Crystal, Functional, Result
complex of a 4-fold coordinated vacancy with neighboring Nb and Mg atoms in polar HfO2 under Δμ(O) = −4 eV conditions, "VASP (PBEsol, Makov-Payne)", adiabatic detrapping energy of the first captured electron 1.75 eV; U (correlation energy) 0.478 eV
fourfold-coordinated vacancy adjacent to Al in Y2O3 at Δμ(O) = −2 eV, "VASP (HSE06 single points, Freysoldt)", adiabatic detrapping energy of the first captured electron 2.00 eV; E_relax for the first trapped electron 0.951 eV
fourfold F beside Ge and Mg in ZrO2 at Δμ(O) = −3 eV, "VASP (HSE06 single points, Freysoldt)", adiabatic detrapping energy of the first captured electron 1.17 eV; photoionization energy of the first trapped electron 2.72 eV